DFT results

formula & system & method & remark & shortest bond from adsorbate S to surface Ti [angstrom] \\
\hline
H2S adsorbed on the clean TiC(100) surface & adsorbed without dissociation, 0.82/nm² & RPBE & at best metastable, as a reacted form is lower in r2SCAN+rVV10 & 2.92 \\